DFT results

beta-InI3 was studied in r2SCAN, where its atomic volume equals 47.4 Å^3/atom.